| Crystal | Space group | Case | Functional | Result |
|---|---|---|---|---|
| Cu₃In₄Ni₄Pt₄Sn₄ | Amm2 | slab: large | DFT (r2SCAN) | H adsorption energy (r2SCAN) -0.44 eV; ΔE_CH₃* (r2SCAN) 0.41 eV; difference in adsorption energy (H minus CH₃) at the r2SCAN level -0.85 eV |
| intermetallic Ni₂Au₃Zn₂Ga(001) slab | P4/mmm | - | DFT (r2SCAN) | H adsorption energy (r2SCAN) 0.07 eV; O adsorption energy (r2SCAN) 2.02 eV; hydrogen adsorption energy minus oxygen adsorption energy with the r2SCAN meta-GGA functional -1.95 eV |